1. SrCdGe (Pnma, no. 62): r²SCAN 4d-projected electron count per Cd site in the occupied bands 10, Cd 4d-band center vs. EF (occupied states) -9.52 eV, 4s-projected electron count per Ge site in the occupied bands 1.7, Ge 4s-band center vs. EF (occupied states) -8.48 eV, 4p-projected electron count per Ge site in the occupied bands 4.2, Ge 4p-band center vs. EF (occupied states) -2.25 eV
2. LaZrTaIr2 (I-4m2, no. 119): r²SCAN 5d-projected electron count per La site in the occupied bands 2.2, La 5d-band center vs. EF (occupied states) -2.27 eV, 4f-projected electron count per La site in the occupied bands 0.2, La 4f-band center vs. EF (occupied states) -2.03 eV, 4d-projected electron count per Zr site in the occupied bands 3.1, Zr 4d-band center vs. EF (occupied states) -2.73 eV
3. Mo2O2(PO4)(P2O7) (Cc, no. 9): r2SCAN+U 4d-projected electron count per Mo site in the occupied bands 3.4, centre of gravity of the occupied Mo 4d states with respect to the top of the valence band -4.96 eV, 3p-projected electron count per P site in the occupied bands 1.0, centre of gravity of the occupied P 3p states with respect to the top of the valence band -6.27 eV, 2p-projected electron count per O site in the occupied bands 4.9, centre of gravity of the occupied O 2p states with respect to the top of the valence band -3.87 eV
4. KCeP2S6 (P2_1/c, no. 14): r²SCAN 3p-projected electron count per S site in the occupied bands 4.6, centre of gravity of the occupied S 3p states with respect to the top of the valence band -2.95 eV
5. Gd3Lu13O24 (C2): r²SCAN 4f-projected electron count per Lu site in the occupied bands 14, centre of gravity of the occupied Lu 4f states with respect to the top of the valence band -1.67 eV, 2p-projected electron count per O site in the occupied bands 4.9, centre of gravity of the occupied O 2p states with respect to the top of the valence band -2.02 eV
6. Bi2NiRhO8 (P2/m, no. 10): r2SCAN+U 6s-projected electron count per Bi site in the occupied bands 1.1, Bi 6s-band center vs. EF (occupied states) -9.96 eV, 6p-projected electron count per Bi site in the occupied bands 1.1, Bi 6p-band center vs. EF (occupied states) -5.27 eV, 3d-projected electron count per Ni site in the occupied bands 8.1, Ni 3d-band center vs. EF (occupied states) -3.19 eV
7. CsRbZnSn (P2_1/m, no. 11): r²SCAN 5s-projected electron count per Sn site in the occupied bands 1.7, centre of gravity of the occupied Sn 5s states with respect to the top of the valence band -6.46 eV, 5p-projected electron count per Sn site in the occupied bands 4.1, centre of gravity of the occupied Sn 5p states with respect to the top of the valence band -1.09 eV
8. WMo3Te2Se2S4 (P3m1, no. 156): r2SCAN+rVV10 5p-projected electron count per Te site in the occupied bands 4.0, Te 5p-band center vs. EF (occupied states) -3.61 eV, 4p-projected electron count per Se site in the occupied bands 4.2, Se 4p-band center vs. EF (occupied states) -4.04 eV, 3p-projected electron count per S site in the occupied bands 4.3, S 3p-band center vs. EF (occupied states) -4.64 eV
9. vanadium dioxide (Pbca, no. 61): r2SCAN+U 3d-projected electron count per V site in the occupied bands 2.9, centre of gravity of the occupied V 3d states with respect to the top of the valence band -3.85 eV, 2p-projected electron count per O site in the occupied bands 4.9, centre of gravity of the occupied O 2p states with respect to the top of the valence band -4.28 eV
10. Nb2(PO4)3 (Pbcn, no. 60): r²SCAN 4d-projected electron count per Nb site in the occupied bands 2.5, Nb 4d-band center vs. EF (occupied states) -6.78 eV, 3p-projected electron count per P site in the occupied bands 1.0, P 3p-band center vs. EF (occupied states) -8.74 eV, 2p-projected electron count per O site in the occupied bands 4.8, O 2p-band center vs. EF (occupied states) -6.36 eV
11. CsAg2AuTe2 (C2/m, no. 12): r2SCAN+rVV10 5p-projected electron count per Cs site in the occupied bands 6.0, centre of gravity of the occupied Cs 5p states with respect to the top of the valence band -9.18 eV, 4d-projected electron count per Ag site in the occupied bands 9.9, centre of gravity of the occupied Ag 4d states with respect to the top of the valence band -4.35 eV, 5d-projected electron count per Au site in the occupied bands 9.8, centre of gravity of the occupied Au 5d states with respect to the top of the valence band -4.06 eV
12. Sc5NbGa6 (C2/m): r²SCAN 4p-projected electron count per Ga site in the occupied bands 2.4, Ga 4p-band center vs. EF (occupied states) -2.75 eV
13. Ni3B (Pnma): r²SCAN 3d-projected electron count per Ni site in the occupied bands 8.8, Ni 3d-band center vs. EF (occupied states) -2.09 eV, 2p-projected electron count per B site in the occupied bands 2.8, B 2p-band center vs. EF (occupied states) -4.87 eV
14. Gd5Sn4 (Pnma, no. 62): r²SCAN 5p-projected electron count per Sn site in the occupied bands 3.0, Sn 5p-band center vs. EF (occupied states) -1.99 eV
15. LaIn2Sb (P4/mmm): r2SCAN+rVV10 5p-projected electron count per In site in the occupied bands 1.7, In 5p-band center vs. EF (occupied states) -2.92 eV, 5s-projected electron count per Sb site in the occupied bands 1.6, Sb 5s-band center vs. EF (occupied states) -9.26 eV, 5p-projected electron count per Sb site in the occupied bands 3.2, Sb 5p-band center vs. EF (occupied states) -2.78 eV
16. NpFe (Fd-3m, no. 227): r²SCAN 6d-projected electron count per Np site in the occupied bands 3.0, Np 6d-band center vs. EF (occupied states) -2.76 eV, 5f-projected electron count per Np site in the occupied bands 4.2, Np 5f-band center vs. EF (occupied states) -1.30 eV, 3d-projected electron count per Fe site in the occupied bands 6.6, Fe 3d-band center vs. EF (occupied states) -2.62 eV
17. La2Pd4InGe3 (P-4m2, no. 115): r²SCAN 5d-projected electron count per La site in the occupied bands 2.0, La 5d-band center vs. EF (occupied states) -2.40 eV, 4f-projected electron count per La site in the occupied bands 0.2, La 4f-band center vs. EF (occupied states) -1.95 eV, 4d-projected electron count per Pd site in the occupied bands 9.2, Pd 4d-band center vs. EF (occupied states) -3.49 eV
18. Ca3PtCu (Pmmn): r²SCAN 5d-projected electron count per Pt site in the occupied bands 9.5, Pt 5d-band center vs. EF (occupied states) -3.23 eV, 3d-projected electron count per Cu site in the occupied bands 9.9, Cu 3d-band center vs. EF (occupied states) -2.91 eV
19. Sc2ZrNiAu2Al3 (Amm2, no. 38): r²SCAN 5d-projected electron count per Au site in the occupied bands 9.5, Au 5d-band center vs. EF (occupied states) -5.61 eV, 3p-projected electron count per Al site in the occupied bands 2.6, Al 3p-band center vs. EF (occupied states) -3.03 eV
20. La5YAg6 (Cmmm, no. 65): r²SCAN 4d-projected electron count per Ag site in the occupied bands 9.7, Ag 4d-band center vs. EF (occupied states) -5.09 eV
21. MnCoPt6 (P4/mmm, no. 123): r²SCAN 3d-projected electron count per Mn site in the occupied bands 5.5, Mn 3d-band center vs. EF (occupied states) -3.06 eV, 3d-projected electron count per Co site in the occupied bands 7.5, Co 3d-band center vs. EF (occupied states) -3.03 eV, 5d-projected electron count per Pt site in the occupied bands 9.0, Pt 5d-band center vs. EF (occupied states) -3.58 eV
22. Cr2MnGeN (I4/mcm, no. 140): r²SCAN 3d-projected electron count per Cr site in the occupied bands 5.0, Cr 3d-band center vs. EF (occupied states) -2.19 eV, 3d-projected electron count per Mn site in the occupied bands 5.6, Mn 3d-band center vs. EF (occupied states) -2.94 eV, 4s-projected electron count per Ge site in the occupied bands 1.4, Ge 4s-band center vs. EF (occupied states) -9.46 eV
23. Ac4IrBr5 (Immm, no. 71): r2SCAN+rVV10 4p-projected electron count per Br site in the occupied bands 5.3, Br 4p-band center vs. EF (occupied states) -5.29 eV
24. CoGaAlS4 (P4_122, no. 91): r²SCAN 3d-projected electron count per Co site in the occupied bands 7.4, centre of gravity of the occupied Co 3d states with respect to the top of the valence band -2.31 eV, 4s-projected electron count per Ga site in the occupied bands 1.0, centre of gravity of the occupied Ga 4s states with respect to the top of the valence band -8.08 eV, 4p-projected electron count per Ga site in the occupied bands 1.6, 3p-projected electron count per Al site in the occupied bands 1.7